First-principles data

ZrTiN(100) (Pmmn), slab thickness = 9.5 Å by HSE06 hybrid DFT -> density of states within about 0.2 eV of the Fermi level 0.583 states/eV per atom
V3C(010) (Pnma), slab thickness = 16.4 Å by HISS -> density of states within about 0.2 eV of the Fermi level 0.480 states/eV per atom
TiNiAl6(010) (C2/m), slab thickness = 7.8 Å by DFT (PBEsol) -> density of states within about 0.2 eV of the Fermi level 0.666 states/eV per atom
Hf2As(10-10) (P-62m), slab thickness = 6.2 Å by DFT-LDA -> density of states within about 0.2 eV of the Fermi level 0.907 states/eV per atom
ScPtGe(001) (Pnma), slab thickness = 7.4 Å by HSE06 hybrid DFT -> density of states within about 0.2 eV of the Fermi level 0.361 states/eV per atom
Y3BiTe2(010) (C2/m), slab thickness = 13.0 Å by DFT (PBEsol) -> density of states within about 0.2 eV of the Fermi level 0.607 states/eV per atom
Ti3VCN3 (R3m) by vdW-DF-C09 -> density of states within about 0.2 eV of the Fermi level 0.419 states/eV per atom
Y2Ni2Sn (P4/mbm) by DFT (PBEsol) -> density of states within about 0.2 eV of the Fermi level 0.635 states/eV per atom
Ta2Nb2Ru (I4/mmm) by DFT (PBEsol) -> density of states within about 0.2 eV of the Fermi level 0.611 states/eV per atom
Sc5Ag4In (P4/mmm), (110) surface, 4.8 Å film by r2SCAN meta-GGA -> density of states within about 0.2 eV of the Fermi level 1.077 states/eV per atom
Mn2GaGe (I4mm) by r2SCAN meta-GGA (remark: doubtful) -> density of states within about 0.2 eV of the Fermi level 0.423 states/eV per atom, mean Fermi velocity 2.154 10⁵ m/s, spin polarisation near the Fermi level 90.77 %, largest spin moment on one atom 2.420 μB
Pt5PdCu6(001) (P2/m), slab thickness = 19.5 Å by HSE12s -> density of states within about 0.2 eV of the Fermi level 0.343 states/eV per atom
CeNi2P2 (I4/mmm) by PBEsol+SOC -> density of states within about 0.2 eV of the Fermi level 1.204 states/eV per atom
TiPt2(010) (Immm), slab thickness = 9.4 Å by HSE06 hybrid DFT -> density of states within about 0.2 eV of the Fermi level 0.653 states/eV per atom
Mg3La2Zn3 (R3m), (11-20) surface, 10.0 Å film by SG4 -> density of states within about 0.2 eV of the Fermi level 0.609 states/eV per atom
Sc4Co2Au, (0001)-oriented slab, thickness: approx. 14 Å, indexing: ordered cell, substitution: Zr for outermost Sc by DFT-LDA -> density of states within about 0.2 eV of the Fermi level 0.687 states/eV per atom
V8Ru(101) (I4/mmm), slab thickness = 5.6 Å by HISS -> density of states within about 0.2 eV of the Fermi level 0.711 states/eV per atom
W7Ag(010) (Cmmm), slab thickness = 11.1 Å by vdW-DF3-opt1 -> density of states within about 0.2 eV of the Fermi level 0.734 states/eV per atom
TiV2C2 (Immm) by optB86b-vdW -> density of states within about 0.2 eV of the Fermi level 0.407 states/eV per atom
Ta2W, (001) film, about 10 Å thick, with V for the outermost Ta by DFT (PBEsol) -> density of states within about 0.2 eV of the Fermi level 1.293 states/eV per atom, spin polarisation near the Fermi level 45.55 %, largest spin moment on one atom 0.820 μB
Cu8Sb, (110)-oriented slab, ~11 Å thick by r2SCAN meta-GGA -> density of states within about 0.2 eV of the Fermi level 0.295 states/eV per atom
Ru2CoAl3(101) (P4/mmm), slab thickness = 13.9 Å by HSE06 hybrid DFT (remark: doubtful: the cells may be in different spin or electronic states, so their differences needn't come from the stated change) -> density of states within about 0.2 eV of the Fermi level 0.371 states/eV per atom
Au8AgZn6, (0001)-oriented slab, thickness: approx. 11 Å, indexing: ordered cell, substitution: Cu for outermost Au by DFT (PBEsol) (remark: doubtful) -> density of states within about 0.2 eV of the Fermi level 0.334 states/eV per atom
CaLa2Ni2(100) (Cmmm), slab thickness = 4.1 Å by HISS -> density of states within about 0.2 eV of the Fermi level 0.691 states/eV per atom